First-principles data

Calculations on a surface Mo atom (bonded to 10 Mo, and to Se of the adsorbate; level with the adsorbate-free surface's top heavy atom; one of 3 alike) beside reacted H2Se (split into Se (on Mo) and 2 × H (on Mo)) on pristine molybdenum (110) substrate (coverage 0.89 per nm²) with RPBE ΔSCF on r2SCAN+rVV10 geometries (remark: its lab check passed, but had no case like this; other products may be lower) yield an EB(Mo 3d5/2) (EF = 0, calibrated to one experimental line) of 227.75 eV and a Mo 3d5/2 CLS relative to the substrate component of -0.14 eV.